DFT results

Q: What does N12-SX give for Bi<sub>2</sub>CdK<sub>4</sub>(11-20) surface [#166] (12.2 Å film)?
A: The IP is 3.0 eV.

Q: What does rev-vdW-DF2 give for As<sub>2</sub>K<sub>2</sub>PbSn(11-20) surface [#156] (6.3 Å film)?
A: The IP is 3.5 eV.

Task: estimate the HSEsol result for a (110) film of AgBr (about 14 Å thick, with Rb for the outermost Ag).
Answer: IP 2.8 eV

Q: What does MS0 give for AlIn<sub>2</sub>N<sub>4</sub>Sc(100) surface [#82] (4.8 Å film)?
A: The IP is 4.3 eV.